Calculated properties

At the HSE06 ΔSCF on r2SCAN+rVV10 geometries level, a Cl atom (bonded to Ta, and to Zn of the surface) of intact adsorbed TaCl5 on amorphous InGaZnO₄ with a surface OH density of 6.9 nm⁻² (surface coverage 0.86 nm⁻²) (remark: its lab check passed, but had no case like this; one small patch, and a learned potential made the glass; the surface is metastable, as it has a lower form; at best metastable, as a reacted form is lower; a bond of the surface opens) shows a Cl 2p3/2 core-level binding energy (CLBE, from the surface's pre-adsorption vacuum level, aligned to one measured peak) of 203.75 eV.

According to a mean-field microkinetic model on optB88-vdW//rev-vdW-DF2 (worse than guessing on published processes), thermal ALD of Ni2Si on Ni-terminated δ-Ni2Si(100) (axes b < a < c) from Ni(EtCp)2, then SiH2Cl2 (doses: 10 Pa for 2 s then 100 Pa for 10 s, with 5 s purges) (remark: this model missed its lab check; growth from the precursor alone may be false; the model has no sink for the precursor's carbon, so any that stays limits growth; some by-products' volatility is assumed; no growth of Ni2Si; that may be false, as this functional puts deposition too far uphill; not yet steady) has a net growth per cycle (GPC) of Ni at 100 °C of 0.0050 atoms/nm² and a net growth per cycle (GPC) of Si at 100 °C of 0.011 atoms/nm².

According to B3LYP-D4/C-PCM, intermediate 2 of Si(NH₂)₃-NHSiF₃ + H2O (Si–N scission, H₃PO₄-assisted, aqueous, silicon nitride cluster model) (3 further explicit waters, etchant at 1 mol/L, associative path; at this point: adduct) has a d(Si–N) for the bond to the leaving group of 1.742 angstrom, a new-bond length d(Si–O) of 1.824 angstrom and an entering group–reaction centre–leaving group bond angle of 89 deg.

At the PBEsol (partly with r2SCAN force constants) + T-matrix and Boltzmann transport level, a Cd dopant on an In site in InP (BTE-RTA, T = 300 K, q = -1, n_def = 1e20 cm⁻³, carrier-phonon scattering not included) (remark: the same calculation in r2SCAN missed its lab check on dopants that give free carriers; the defect's scattering is probably a little low) shows a ν at 50% cumulative κ_L of 1.3 THz and a phonon mean free path at 50% cumulative thermal conductivity of 520 nm.

At the PW6B95-D3(BJ)//ωB97X-D3(BJ) level, a gas-phase ligand-exchange intermediate (reactants CuCl + AlH₃, products CuH + AlH₂Cl) (singlet state, off-pathway, with both old and new bonds present) (remark: not checked against measurements) shows a 298 K enthalpy referenced to the isolated reactants of -183.1 kJ mol⁻¹.

At the r2SCAN+rVV10 level, the etch step (*Si)2(*SiCl)Si• + NF3(g) → (*Si)2(*SiCl)SiF + NF2(g) (the dangling bond taking F from NF3) on chlorine-passivated Si(100)-2×1 surface with one chlorine atom on each dimer atom (lateral cell size: 1.18 nm²) (remark: its k-points omit Γ, so the gap may be too wide) shows a slab LUMO energy vs. vacuum after reaction, with any gas-phase product removed of -4.77 eV.

According to r²SCAN, F-doped Rh Σ5 (210)[001] symmetric tilt grain boundary (fcc) (area per solute atom of 0.81 nm²) (remark: not checked against measurements; the host has moments that may be an artifact) has an E(solute at its most stable site on either fracture surface) − E(solute on a substitutional site in bulk Rh) of -4.17 eV.

According to ωB97M-V//ωB97X-D3(BJ), gaseous GeCl2I (name: dichloroiodogermyl radical) (remark: not checked against measurements) has a first vertical ionization energy of 9.09 eV, an adiabatic ionization potential of 8.16 eV and an electron affinity (adiabatic) of 3.85 eV.